| Compound | Space group | Case | Functional | Remark | Result |
|---|---|---|---|---|---|
| TiV₂NiSi₂ | R3̄m | - | DFT (r2SCAN) | - | volume 15.5 Å³/atom |
| Y2Sc2Ge2N | I4/mmm | neutral C interstitial, 35-atom cell, from the pure elements | DFT (r2SCAN) | - | formation energy 0.90 eV |
| La₃In₂Ga(101̄0) surface | P3̄m1 | film 14.1 angstroms in thickness | DFT (LDA) | doubtful: it includes the strain energy of another functional's geometry | surface energy 1.03 J/m2 |
| Co₄PdNi(112̄0) surface | P6̄m2 | film 5.1 angstroms in thickness | hybrid DFT (HSE06) | doubtful: it includes the strain energy of another functional's geometry | surface energy 1.66 J/m2 |
| In₈P₆AsSb | Pm | neutral vacancy on the P sublattice (site 4 of 6), 32 atoms per supercell, pure elements as reference | BLYP+D3 | doubtful: it includes the strain energy of another functional's geometry | formation energy 2.37 eV |
| PdAuCuSn₂ | P3m1 | - | DFT (PBEsol) | - | volume 18.5 Å³/atom |
| In₅GaAs₂Sb₄(100) surface | C2 | film 20.1 angstroms in thickness | hybrid DFT (HSE06) | doubtful: it includes the strain energy of another functional's geometry | surface energy 0.42 J/m2 |
| HfVO₄ | P2/c | - | DFT (r2SCAN) | - | largest spin moment on one atom 0.833 μB |
| Y₃In₄ | R3̄ | neutral vacancy on the In sublattice (8-fold site), in the yttrium-rich limit, using a cell of 28 atoms | DFT (r2SCAN) | - | formation energy 0.29 eV |
| Pt₂Te(0001) surface | P6₃/mmc | film 17.4 angstroms in thickness | rVV10 | - | surface energy 1.99 J/m2 |
| CdSnS₂(112̄0) surface | P6₃mc | film 10.2 angstroms in thickness | HISS | doubtful: it includes the strain energy of another functional's geometry | surface energy 0.14 J/m2 |
| Zr6C3O2 | C2/m | - | hybrid DFT (HSE06) | - | density of states within about 0.4 eV of the Fermi level 0.247 states/eV per atom |